Computed values

compound & case & theory & remark & Gibbs free energy barrier at 25 °C (largest rise from the reactants or any preceding minimum) [kJ/mol] & common logarithm of the transition-state theory (TST) rate per bond per second in 1 molar etchant at 25 °C \\
\hline
the aqueous cleavage of the Si-N bond of SiF2-NH in the ring SiF2NH(SiH2NH)2 (a cluster model of silicon nitride) by HF & 3 further explicit waters, etchant at 1 mol/L, associative path & LC-ωPBE-D3(BJ)/SMD//B3LYP-D4 & this method missed its lab check; ωB97M-V's Si-N barriers are far below those from measured etch rates & 52.8 & 3.5 \\